Relaxed structures from a DFT study of a regular Zr-O bond near the interface of orthorhombic Hf0.5Zr0.5O2(100) on amorphous SiO2

They can include metastable forms and reference structures, such as a clean host or a free molecule. Learned potentials proposed many of the starting structures, and made any amorphous part.

A reaction's end (H2Hf25O175Si37Zr25), relaxed in r2SCAN:
264
Lattice="11.3069 0 0 0.0483 11.343 0 0 0 25.8547" pbc="T T T"
O 9.671 7.998 0.004
O 11.176 10.275 0.025
O 6.721 1.066 0.129
O 2.864 6.013 0.171
O 4.929 7.651 0.228
O 9.297 1.875 0.261
O 0.326 6.782 0.319
O 7.249 8.842 0.251
O 4.874 4.126 0.382
O 2.434 10.927 0.37
Zr 2.409 1.846 0.949
Zr 9.098 4.122 0.928
Hf 1.079 4.971 0.933
Hf 3.544 9.311 1.071
Zr 11.282 8.613 1.188
Hf 5.9 2.779 1.335
Zr 4.634 5.838 1.3
Zr 6.823 10.702 1.261
Hf 10.451 0.614 1.427
Hf 8.22 7.402 1.398
O 8.788 10.738 1.725
O 4.243 1.598 1.764
O 10.902 3.683 1.807
O 6.586 6.201 1.848
O 1.848 8.448 1.877
O 7.674 3.324 2.406
O 2.012 3.419 2.423
O 5.311 10.087 2.394
O 0.925 1.092 2.452
O 8.886 5.61 2.571
O 9.902 7.929 2.557
O 6.475 1.028 2.717
O 3.197 5.59 2.668
O 4.146 7.921 2.656
O 11.023 10.24 2.681
O 0.688 6.12 2.93
O 5.274 4.032 2.985
O 7.474 8.672 2.962
O 2.999 10.723 3.015
O 9.771 1.623 3.095
Zr 4.592 0.517 3.612
Zr 0.247 2.858 3.608
Zr 7.048 5.12 3.642
Zr 2.407 7.331 3.621
Zr 9.256 9.7 3.72
Hf 7.933 1.819 4.004
Hf 3.413 4.082 4.016
Hf 10.293 6.303 4.009
Hf 5.637 8.592 3.956
Hf 1.246 10.886 3.976
O 3.466 1.988 4.434
O 10.312 4.239 4.502
O 5.803 6.529 4.457
O 1.226 8.796 4.495
O 8.069 11.106 4.499
O 0.487 1.288 5.024
O 7.278 3.559 5.049
O 5.044 10.338 5.017
O 2.732 5.818 5.128
O 9.555 8.097 5.056
O 1.658 3.563 5.222
O 8.456 5.833 5.213
O 6.154 1.3 5.299
O 3.927 8.083 5.259
O 10.704 10.386 5.27
O 9.144 2.015 5.75
O 4.664 4.255 5.704
O 0.162 6.523 5.717
O 6.945 8.811 5.665
O 2.452 11.084 5.709
Zr 2.283 1.808 6.281
Zr 9.093 4.086 6.295
Zr 4.557 6.346 6.283
Zr 0.052 8.638 6.279
Zr 6.834 10.896 6.276
Hf 10.347 0.636 6.607
Hf 5.846 2.879 6.648
Hf 8.111 7.433 6.592
Hf 3.622 9.68 6.606
Hf 1.344 5.139 6.659
O 6.418 6.233 7.102
O 1.902 8.55 7.127
O 8.673 10.816 7.128
O 4.117 1.738 7.155
O 10.93 3.97 7.161
O 0.805 1.14 7.605
O 5.378 10.232 7.634
O 7.614 3.432 7.718
O 3.126 5.659 7.701
O 9.88 7.96 7.653
O 8.77 5.692 7.846
O 6.496 1.175 7.93
O 1.974 3.4 7.927
O 4.245 7.976 7.861
O 11.02 10.236 7.851
O 7.499 8.555 8.32
O 9.744 1.733 8.425
O 5.229 3.956 8.409
O 0.729 6.267 8.352
O 3.026 10.819 8.37
Zr 4.722 0.645 8.938
Zr 6.937 5.214 8.912
Zr 2.47 7.45 8.893
Zr 9.192 9.773 8.899
Zr 0.167 2.887 8.96
Hf 10.185 6.442 9.196
Hf 1.188 10.866 9.171
Hf 7.909 1.905 9.333
Hf 3.405 4.064 9.327
Hf 5.681 8.687 9.258
O 5.664 6.586 9.669
O 1.176 8.81 9.662
O 10.287 4.351 9.835
O 8.063 11.222 9.805
O 3.501 1.988 9.927
O 0.653 1.254 10.137
O 5.117 10.442 10.215
O 2.715 5.842 10.262
O 9.585 8.193 10.253
O 7.29 3.697 10.426
O 8.406 5.983 10.421
O 10.656 10.481 10.435
O 6.115 1.463 10.614
O 1.596 3.58 10.619
O 3.861 8.202 10.55
O 6.926 8.868 10.936
O 11.303 6.576 11.016
O 9.12 2.137 11.13
O 4.632 4.286 11.052
O 2.284 10.871 11.166
Zr 4.46 6.41 11.447
Zr 2.226 1.598 11.513
Zr 9.04 4.262 11.511
Zr 0.108 8.715 11.457
Zr 6.711 10.908 11.581
Hf 10.014 0.452 11.892
Hf 1.232 5.298 11.853
Hf 8.237 7.581 11.859
Hf 5.895 3.05 12.087
O 6.386 6.369 12.169
O 1.8 8.25 12.305
Hf 3.351 9.495 12.314
O 8.475 10.758 12.376
O 10.886 3.973 12.529
O 0.39 1.49 12.695
O 3.008 5.844 12.839
O 3.652 1.148 12.899
O 9.921 8.171 12.918
O 8.789 5.811 13.001
O 11.023 10.333 13.049
O 5.165 10.417 13.064
O 6.267 1.25 13.163
O 1.979 3.332 13.235
O 7.446 3.823 13.225
O 4.626 7.765 13.188
Si 0.369 2.909 13.444
O 4.632 3.491 13.627
Si 6.108 7.237 13.582
O 7.299 8.279 13.558
H 8.127 1.43 13.7
Si 4.9 0.544 13.757
O 9.095 1.501 13.811
O 0.804 5.858 13.795
Si 10.364 9.246 14.066
Si 7.816 5.16 14.152
O 2.703 9.888 14.181
Si 2.286 6.14 14.334
Si 3.227 3.548 14.378
O 6.493 6.025 14.635
H 9.228 1.387 14.769
O 0.322 8.695 14.892
O 11.305 2.784 14.964
O 2.918 4.909 15.185
O 2.568 7.458 15.201
Si 1.901 8.94 15.201
O 9.219 9.598 15.157
O 4.83 0.693 15.386
O 2.919 2.367 15.456
O 8.706 4.98 15.494
O 0.454 0.311 16.007
Si 11.253 1.816 16.246
Si 4.154 1.839 16.352
O 9.645 1.66 16.54
O 5.117 3.149 16.544
O 9.552 7.342 16.477
Si 9.439 5.749 16.733
Si 9.246 8.933 16.652
O 1.83 9.551 16.726
O 10.834 4.977 17.051
Si 0.591 10.493 17.169
O 7.557 3.028 17.312
O 0.667 2.637 17.425
O 7.821 9.141 17.443
O 10.483 9.695 17.402
Si 8.787 2.152 17.835
Si 6.1 3.546 17.764
O 3.712 1.395 17.856
O 8.68 5.546 18.133
Si 11.136 3.819 18.159
O 6.153 5.117 18.175
O 0.811 0 18.523
O 8.22 0.857 18.597
O 9.792 3.067 18.719
Si 7.109 8.904 18.91
Si 7.383 5.793 19.029
O 5.627 2.687 19.05
O 5.496 9.05 19.191
Si 4.282 1.831 19.334
O 7.348 7.368 19.305
O 0.682 4.364 19.378
O 1.339 6.917 19.714
O 7.822 9.952 19.917
Si 8.487 0.052 19.973
Si 0.342 10.949 20.004
O 4.691 0.503 20.132
O 0.587 9.373 20.076
O 10.097 11.229 20.195
O 3.334 2.669 20.368
Si 1.199 5.46 20.407
O 3.119 8.764 20.439
O 7.52 5.065 20.457
Si 1.591 8.253 20.598
Si 4.728 8.797 20.622
O 2.66 5.098 20.955
O 1.05 0.448 21.133
O 7.95 0.948 21.181
O 5.118 4.362 21.184
Si 3.61 3.901 21.426
O 5.21 7.434 21.356
Si 4.708 0.154 21.72
Si 6.608 4.623 21.715
O 0.198 5.554 21.677
O 5.13 9.936 21.707
O 1.105 7.963 22.122
O 7.242 3.27 22.299
O 3.291 0.389 22.399
Si 7.25 1.671 22.412
O 5.755 1.076 22.531
Si 1.722 0.654 22.571
Si 0.464 6.648 22.848
O 6.503 5.768 22.856
Si 5.466 7.016 22.905
O 3.429 3.654 23.024
O 1.43 2.141 23.139
O 4.084 6.675 23.655
O 10.403 6.803 23.684
O 1.224 10.929 23.67
O 8.104 1.37 23.759
O 6.167 8.219 23.753
O 1.614 6.208 23.875
Si 2.538 2.856 24.128
Si 2.827 6.95 24.677
O 3.322 1.734 24.968
O 2.652 8.482 25.16
Si 7.924 1.896 25.257
Si 10.181 6.454 25.269
Si 5.866 8.678 25.256
Si 1.129 11.107 25.259
O 1.878 3.594 25.469
O 10.675 4.802 25.503
O 7.434 3.402 25.607
O 5.193 10.106 25.627
O 0.583 1.235 25.774
O 8.63 5.906 25.806

A reaction's end (H2Hf25O175Si37Zr25), relaxed in r2SCAN:
264
Lattice="11.3069 0 0 0.0483 11.343 0 0 0 25.8547" pbc="T T T"
O 9.654 7.986 0.007
O 11.17 10.263 0.019
O 6.71 1.047 0.122
O 9.284 1.849 0.243
O 2.85 6.009 0.17
O 4.913 7.641 0.228
O 0.307 6.767 0.324
O 7.231 8.83 0.258
O 4.863 4.111 0.383
O 2.423 10.923 0.382
Zr 2.4 1.833 0.948
Zr 9.084 4.102 0.92
Hf 1.064 4.955 0.929
Hf 3.529 9.309 1.092
Zr 11.269 8.601 1.185
Hf 5.888 2.759 1.331
Zr 4.62 5.827 1.295
Zr 6.812 10.691 1.266
Hf 10.438 0.598 1.423
Hf 8.204 7.387 1.4
O 8.777 10.717 1.724
O 4.233 1.577 1.766
O 10.887 3.662 1.799
O 6.568 6.186 1.853
O 1.83 8.431 1.884
O 7.661 3.304 2.403
O 1.998 3.402 2.416
O 5.303 10.067 2.405
O 0.912 1.075 2.453
O 8.869 5.59 2.566
O 9.892 7.91 2.557
O 6.464 1.009 2.717
O 3.186 5.569 2.664
O 4.131 7.901 2.661
O 11.011 10.223 2.679
O 0.674 6.093 2.931
O 5.262 4.006 2.986
O 7.463 8.647 2.97
O 2.988 10.698 3.015
O 9.754 1.603 3.091
Zr 4.583 0.494 3.616
Zr 0.23 2.838 3.604
Zr 7.033 5.095 3.639
Zr 2.391 7.308 3.62
Zr 9.244 9.678 3.723
Hf 7.92 1.795 4.008
Hf 3.399 4.059 4.009
Hf 10.274 6.28 4.005
Hf 5.625 8.568 3.962
Hf 1.232 10.866 3.976
O 3.448 1.963 4.429
O 10.287 4.214 4.499
O 5.786 6.5 4.464
O 1.216 8.776 4.496
O 8.053 11.081 4.504
O 0.47 1.265 5.025
O 5.029 10.314 5.02
O 7.259 3.534 5.057
O 2.719 5.793 5.123
O 9.538 8.074 5.057
O 1.636 3.543 5.199
O 8.435 5.809 5.211
O 6.138 1.274 5.3
O 3.913 8.056 5.262
O 10.69 10.361 5.268
O 9.126 1.987 5.749
O 4.644 4.222 5.709
O 0.145 6.503 5.708
O 6.926 8.781 5.671
O 2.435 11.056 5.713
Zr 2.268 1.787 6.271
Zr 9.068 4.061 6.295
Zr 4.541 6.32 6.279
Zr 0.046 8.615 6.277
Zr 6.813 10.867 6.283
Hf 10.33 0.605 6.611
Hf 1.321 5.116 6.642
Hf 8.099 7.405 6.593
Hf 3.603 9.65 6.61
Hf 5.821 2.844 6.655
O 4.103 1.7 7.146
O 10.906 3.951 7.148
O 6.397 6.208 7.116
O 1.889 8.511 7.13
O 8.659 10.774 7.136
O 0.792 1.112 7.611
O 5.359 10.194 7.633
O 7.592 3.402 7.747
O 3.103 5.63 7.693
O 9.87 7.933 7.652
O 8.748 5.668 7.84
O 6.476 1.129 7.939
O 1.951 3.369 7.872
O 4.233 7.939 7.868
O 11.028 10.207 7.854
O 0.711 6.24 8.343
O 7.487 8.527 8.324
O 9.71 1.695 8.4
O 5.206 3.936 8.412
O 3.012 10.773 8.382
Zr 0.148 2.834 8.928
Zr 6.9 5.191 8.914
Zr 2.459 7.415 8.904
Zr 9.198 9.721 8.885
Zr 4.683 0.612 8.958
Hf 10.18 6.397 9.193
Hf 1.191 10.841 9.21
Hf 7.879 1.878 9.336
Hf 3.353 4.059 9.282
Hf 5.667 8.655 9.261
O 5.641 6.554 9.696
O 1.195 8.781 9.694
O 10.219 4.31 9.79
O 3.456 1.993 9.877
O 8.132 11.212 9.858
O 0.601 1.218 10.152
O 9.566 8.13 10.248
O 5.138 10.399 10.209
O 2.676 5.817 10.267
O 8.362 5.945 10.404
O 10.668 10.38 10.408
O 1.5 3.56 10.508
O 7.199 3.667 10.528
O 6.075 1.395 10.592
O 3.847 8.182 10.563
O 6.952 8.858 10.938
O 4.514 4.253 11.039
O 11.271 6.47 11.041
O 9.139 2.139 11.052
O 2.354 10.943 11.22
Zr 9.03 4.222 11.437
Zr 2.193 1.73 11.548
Zr 4.403 6.394 11.469
Zr 0.088 8.616 11.469
Zr 6.741 10.891 11.594
Hf 10.017 0.403 11.772
Hf 8.21 7.531 11.847
Hf 1.213 5.156 11.941
Hf 5.68 2.962 12.043
O 6.33 6.317 12.211
O 1.78 8.285 12.331
Hf 3.336 9.509 12.318
O 8.487 10.836 12.45
O 0.403 1.438 12.642
O 10.789 3.903 12.56
O 3.966 1.435 12.689
O 2.937 5.922 12.846
O 9.876 8.124 12.935
O 2.15 3.381 13.002
O 8.688 5.724 12.988
O 10.982 10.298 12.994
O 5.137 10.504 13.043
O 6.41 1.297 13.197
O 4.613 7.79 13.203
Si 11.009 2.608 13.498
O 7.427 3.736 13.528
O 7.281 8.275 13.526
Si 6.082 7.241 13.591
Si 5.001 0.645 13.719
O 9.515 1.857 13.661
O 4.725 3.671 13.678
O 0.73 5.874 13.806
H 7.434 2.899 14.024
Si 10.325 9.246 14.045
O 2.689 9.926 14.187
Si 3.211 3.604 14.254
Si 7.832 5.23 14.275
Si 2.207 6.163 14.352
H 9.282 1.528 14.543
O 6.511 6.089 14.708
O 0.291 8.741 14.888
O 0.259 2.831 14.963
O 2.855 4.916 15.148
O 9.186 9.602 15.145
O 2.513 7.484 15.208
Si 1.872 8.977 15.198
O 4.866 0.769 15.339
O 2.97 2.405 15.345
O 8.768 5.056 15.566
O 0.485 0.358 16.021
Si 0.042 1.885 16.247
Si 4.175 1.926 16.291
O 9.716 1.8 16.477
O 5.162 3.212 16.528
O 9.595 7.397 16.54
Si 9.238 8.983 16.657
O 1.803 9.571 16.732
Si 9.509 5.812 16.817
O 10.899 5.029 17.106
Si 0.586 10.538 17.176
O 7.594 3.062 17.302
O 7.803 9.169 17.433
O 10.455 9.778 17.396
O 0.738 2.676 17.458
O 3.715 1.477 17.795
Si 8.849 2.199 17.797
Si 6.136 3.576 17.764
Si 11.193 3.843 18.191
O 6.208 5.143 18.193
O 8.739 5.586 18.203
O 0.8 0.033 18.539
O 8.314 0.874 18.531
O 9.835 3.097 18.721
Si 7.095 8.939 18.901
O 5.649 2.7 19.033
Si 7.417 5.833 19.066
O 5.478 9.047 19.174
Si 4.277 1.87 19.288
O 7.37 7.413 19.318
O 0.73 4.356 19.426
O 1.35 6.922 19.727
Si 8.495 0.098 19.94
O 7.778 10.024 19.889
Si 0.332 10.954 20.012
O 4.643 0.52 20.076
O 0.583 9.377 20.055
O 10.087 11.214 20.229
O 3.346 2.714 20.336
Si 1.224 5.474 20.439
O 7.538 5.116 20.498
O 3.11 8.785 20.454
Si 1.583 8.266 20.604
Si 4.72 8.813 20.612
O 2.684 5.132 21.001
O 1.042 0.444 21.144
O 7.953 1.041 21.113
O 5.14 4.369 21.189
Si 3.628 3.914 21.429
O 5.202 7.455 21.357
Si 4.699 0.183 21.667
Si 6.617 4.654 21.741
O 0.2 5.566 21.689
O 5.141 9.97 21.67
O 1.08 7.985 22.125
O 7.262 3.31 22.331
O 3.296 0.406 22.38
Si 7.251 1.706 22.379
O 5.75 1.122 22.453
Si 1.727 0.655 22.574
O 6.486 5.796 22.881
Si 0.448 6.666 22.855
Si 5.445 7.041 22.909
O 3.446 3.638 23.023
O 1.431 2.141 23.141
O 8.075 1.353 23.735
O 4.062 6.695 23.653
O 10.384 6.805 23.688
O 1.242 10.925 23.673
O 6.139 8.249 23.753
O 1.597 6.227 23.882
Si 2.544 2.85 24.127
Si 2.811 6.96 24.685
O 3.321 1.725 24.97
Si 7.909 1.875 25.239
O 2.632 8.487 25.178
Si 10.163 6.443 25.27
Si 5.845 8.678 25.266
Si 1.125 11.097 25.26
O 1.877 3.588 25.464
O 10.661 4.789 25.497
O 7.423 3.381 25.599
O 5.174 10.103 25.648
O 0.575 1.225 25.773
O 8.615 5.891 25.806

A reaction's end (H2Hf25O175Si37Zr25), relaxed in r2SCAN:
264
Lattice="11.3069 0 0 0.0483 11.343 0 0 0 25.8547" pbc="T T T"
O 9.695 7.971 -0.001
O 11.201 10.254 0.023
O 2.877 5.994 0.148
O 6.752 1.041 0.155
O 4.947 7.639 0.212
O 7.272 8.818 0.24
O 9.325 1.863 0.274
O 0.355 6.762 0.302
O 4.879 4.09 0.409
O 2.461 10.91 0.368
Zr 9.134 4.098 0.944
Zr 2.437 1.828 0.95
Hf 1.103 4.964 0.961
Hf 3.566 9.291 1.069
Zr 11.316 8.588 1.176
Zr 4.655 5.829 1.28
Zr 6.856 10.669 1.275
Hf 10.485 0.593 1.433
Hf 5.926 2.755 1.36
Hf 8.245 7.376 1.391
O 8.823 10.716 1.73
O 4.269 1.565 1.769
O 10.941 3.66 1.824
O 6.61 6.167 1.845
O 1.879 8.42 1.881
O 7.713 3.294 2.427
O 5.342 10.06 2.408
O 0.966 1.063 2.456
O 2.052 3.385 2.453
O 9.938 7.9 2.544
O 8.922 5.585 2.569
O 4.184 7.889 2.645
O 6.502 0.997 2.739
O 3.237 5.557 2.66
O 11.066 10.213 2.677
O 0.732 6.095 2.917
O 7.506 8.657 2.944
O 5.317 3.986 3.014
O 3.037 10.692 3.019
O 9.812 1.596 3.098
Zr 4.621 0.487 3.618
Zr 0.293 2.823 3.623
Zr 7.09 5.084 3.643
Zr 2.454 7.309 3.622
Zr 9.3 9.669 3.712
Hf 7.973 1.793 4.015
Hf 3.461 4.05 4.023
Hf 10.342 6.272 4.009
Hf 5.674 8.57 3.955
Hf 1.283 10.861 3.982
O 3.526 1.959 4.463
O 10.371 4.213 4.508
O 5.852 6.506 4.457
O 1.278 8.775 4.493
O 8.117 11.077 4.514
O 0.54 1.256 5.035
O 9.607 8.057 5.033
O 5.096 10.323 5.041
O 7.32 3.532 5.066
O 2.796 5.79 5.126
O 1.72 3.527 5.25
O 8.508 5.784 5.193
O 3.967 8.071 5.246
O 6.208 1.278 5.337
O 10.739 10.349 5.255
O 6.993 8.787 5.638
O 9.198 1.984 5.722
O 4.707 4.215 5.73
O 0.238 6.497 5.702
O 2.515 11.065 5.717
Zr 2.354 1.78 6.312
Zr 9.145 4.042 6.295
Zr 4.616 6.328 6.269
Zr 0.111 8.616 6.274
Zr 6.891 10.871 6.277
Hf 8.162 7.387 6.549
Hf 10.399 0.6 6.611
Hf 3.701 9.679 6.619
Hf 5.887 2.854 6.68
Hf 1.42 5.11 6.667
O 6.468 6.16 7.087
O 1.98 8.58 7.135
O 4.18 1.712 7.228
O 10.997 3.981 7.156
O 8.699 10.792 7.179
O 0.873 1.092 7.599
O 9.92 7.929 7.6
O 7.652 3.422 7.743
O 3.213 5.633 7.715
O 5.468 10.221 7.704
O 8.831 5.663 7.817
O 4.358 7.961 7.819
O 11.052 10.188 7.821
O 6.58 1.133 7.981
O 2.017 3.382 7.992
O 7.531 8.477 8.229
O 9.793 1.777 8.291
O 0.833 6.291 8.313
O 3.14 10.791 8.407
O 5.282 3.921 8.472
Zr 6.979 5.218 8.908
Zr 2.589 7.436 8.871
Zr 9.149 9.702 8.916
Zr 4.839 0.632 9.038
Zr 0.137 2.855 8.951
Hf 10.296 6.425 9.11
Hf 1.26 10.785 9.113
Hf 5.743 8.71 9.262
Hf 7.948 1.949 9.376
Hf 3.465 4.043 9.389
O 5.762 6.627 9.687
O 1.273 8.738 9.656
O 10.42 4.446 9.781
O 8.449 0.027 9.985
O 3.604 1.979 10.04
O 0.652 1.187 10.102
O 9.732 8.115 10.181
O 2.774 5.842 10.293
O 10.782 10.322 10.339
O 8.466 5.999 10.351
O 5.242 10.432 10.369
O 7.362 3.725 10.508
O 3.938 8.22 10.47
O 6.288 1.417 10.638
O 7.398 9.133 10.61
O 1.662 3.542 10.69
O 9.504 2.311 10.808
O 0.079 6.551 11.029
O 4.74 4.398 11.118
O 2.242 10.862 11.09
Zr 9.156 4.3 11.43
Zr 0.211 8.659 11.446
Hf 10.119 0.478 11.503
Zr 2.199 1.575 11.505
Zr 4.482 6.506 11.478
Hf 8.34 7.612 11.676
Zr 6.813 10.899 11.8
Hf 1.307 5.285 11.879
O 6.429 6.841 12.127
Hf 5.932 3.208 12.295
O 1.896 8.332 12.335
Hf 3.334 9.712 12.444
O 10.901 4.063 12.518
O 8.449 0.338 12.588
O 0.28 1.514 12.596
H 8.342 1.706 12.907
O 8.642 5.797 12.94
O 3.084 5.898 12.895
O 9.884 8.147 12.888
O 10.851 10.352 12.908
O 3.368 0.799 12.996
O 8.284 2.765 13.005
O 4.586 8.036 13.146
O 7.253 8.999 13.064
O 6.037 1.373 13.193
O 5.209 10.489 13.216
O 1.822 3.316 13.346
Si 0.231 2.894 13.41
Si 6.165 7.872 13.426
O 4.316 3.221 13.544
O 6.597 4.47 13.694
Si 4.759 0.612 13.837
O 0.841 5.918 13.782
H 8.138 2.957 13.942
Si 10.293 9.288 14.004
Si 7.61 5.606 14.21
O 2.65 9.946 14.293
Si 2.307 6.179 14.361
Si 3.059 3.506 14.46
O 6.751 6.955 14.641
O 10.917 2.688 14.839
O 0.269 8.759 14.814
O 9.135 9.582 15.104
O 2.898 4.923 15.211
Si 1.823 8.96 15.244
O 2.525 7.493 15.253
O 4.705 0.755 15.463
O 8.487 5.219 15.519
O 2.746 2.377 15.582
O 0.315 0.319 15.969
Si 10.99 1.784 16.176
Si 4.023 1.878 16.437
O 9.53 7.43 16.546
O 9.435 1.585 16.578
O 4.962 3.216 16.581
Si 9.15 9.004 16.64
Si 9.333 5.846 16.758
O 1.688 9.554 16.765
O 10.7 5.002 16.978
Si 0.479 10.55 17.169
O 0.47 2.66 17.281
O 7.436 3.091 17.289
O 7.712 9.192 17.416
O 10.351 9.798 17.398
Si 8.632 2.182 17.846
Si 5.992 3.622 17.761
O 3.645 1.41 17.943
Si 11.006 3.838 18.083
O 6.074 5.197 18.154
O 8.621 5.604 18.174
O 0.743 0.054 18.513
O 8.024 0.948 18.672
O 9.672 3.107 18.687
Si 7.021 8.946 18.895
Si 7.302 5.842 19.038
O 5.546 2.788 19.071
O 5.41 9.086 19.184
O 0.597 4.382 19.282
O 7.271 7.416 19.307
Si 4.256 1.868 19.392
O 1.244 6.93 19.674
O 7.746 9.977 19.907
Si 8.394 0.083 19.984
Si 0.266 10.983 19.988
O 0.525 9.406 20.054
O 10.016 11.268 20.122
O 4.761 0.567 20.178
Si 1.119 5.457 20.341
O 3.279 2.661 20.427
O 7.432 5.079 20.447
O 3.048 8.748 20.425
Si 1.509 8.26 20.566
Si 4.654 8.806 20.616
O 2.585 5.096 20.884
O 0.949 0.462 21.148
O 5.037 4.408 21.214
O 7.909 0.916 21.252
O 5.171 7.449 21.342
Si 3.531 3.932 21.439
O 0.153 5.534 21.642
Si 6.541 4.63 21.716
O 5.041 9.937 21.715
Si 4.684 0.167 21.751
O 1.023 7.958 22.086
O 7.155 3.262 22.288
O 3.239 0.431 22.351
Si 7.204 1.668 22.457
Si 1.671 0.665 22.564
O 5.727 1.036 22.627
Si 0.434 6.624 22.818
O 6.48 5.784 22.852
Si 5.447 7.035 22.89
O 3.34 3.705 23.036
O 1.379 2.142 23.158
O 4.072 6.69 23.643
O 10.386 6.753 23.678
O 6.161 8.235 23.734
O 1.229 10.918 23.668
O 8.107 1.406 23.777
O 1.607 6.215 23.835
Si 2.498 2.853 24.137
Si 2.812 6.943 24.662
O 3.311 1.727 24.946
O 2.646 8.47 25.166
Si 5.885 8.671 25.248
Si 7.943 1.887 25.287
Si 10.198 6.425 25.268
Si 1.153 11.088 25.259
O 1.877 3.575 25.5
O 10.7 4.779 25.523
O 7.446 3.387 25.647
O 5.216 10.096 25.64
O 0.607 1.213 25.783
O 8.651 5.876 25.808
